First-principles data

r2SCAN meta-GGA run on intermetallic ScZrZn2 (Cmcm, #63), (010) face, 9.3 Å film finished: surface energy = 1.61 J/m2
r2SCAN meta-GGA run on BaScAs (barium scandium arsenide) (P4/nmm, #129), (101) face, 15.9 Å film finished: surface energy = 0.85 J/m2